[DFT-r2SCAN] Si at the Σ7 (321)[-111] symmetric tilt grain boundary in bcc Mo, substituting for Mo 1.8 Å from the boundary plane, one solute atom per 0.93 nm² (remark: this method missed its lab check): solute binding energy relative to a substitutional site in bulk Mo, negative if bound = -0.92 eV